DFT results

Within DFT-r2SCAN, an O atom (bonded to 3 In; 3.05 Å from the defect) at an O vacancy holding one H (charge +1; as H on metal; the missing O was bonded to 2 In and 1 Zn; nearest metals In at 2.0 Å, Zn at 2.1 Å, In at 2.1 Å, Ga at 3.5 Å and In at 3.5 Å) in amorphous In-Ga-Zn oxide (In:Ga:Zn = 4:2:3) (remark: not checked against measurements; a learned potential made the glass; without the cell's charged background, about 0.2 eV higher per unit of positive charge; with the core hole its sign may differ) is found to have an initial-state O 1s binding-energy shift (relative to its element's mean in the defect-free film) of 0.33 eV and an initial-state O 1s binding-energy shift (relative to the same atom without the defect) of 0.18 eV.
Within RPBE//r2SCAN+rVV10, the reaction AsH3(g) → AsH2* + H* (dissociative adsorption; AsH2 goes to the Ge atom and H to the Si atom) at the two atoms of one dimer (bare Si and bare Ge) on bare Si0.5Ge0.5(001)-2×1 surface, epitaxially strained to silicon (−2.0%) (lateral cell area of 2.36 nm²) (remark: not checked against measurements; one random arrangement of the alloy) is found to have a reaction energy (from the separated reactants to the product) of -1.50 eV.
Within PBEsol + Boltzmann transport with a constant mean free path, bcc K (r2SCAN-relaxed structure) (remark: the same calculation in r2SCAN missed its lab check) is found to have an apparent carrier density from the size of the mean Hall coefficient at 295 K of 1.31 ×10²² cm⁻³ and a Hall mobility at 295 K per nm of mean free path of 2.09 cm²/(V s).
Within HSE06 (partly with r2SCAN force constants) + T-matrix and Boltzmann transport, Cl on the As site (Cl_{As}) in ZB InAs (defects of charge +2 at 1 × 10²⁰ cm⁻³, no scattering by free electrons or holes) (remark: the same calculation in r2SCAN missed its lab check on dopants that give free carriers) is found to have a mean phonon-defect scattering rate from the mass change alone (0.5 THz) of 0.0064 ns⁻¹, a mean phonon-defect scattering rate from the mass change alone (1 THz) of 0.13 ns⁻¹, a mean phonon-defect scattering rate from the mass change alone (1.5 THz) of 1.5 ns⁻¹ and a mean phonon-defect scattering rate from the mass change alone (2 THz) of 3.7 ns⁻¹.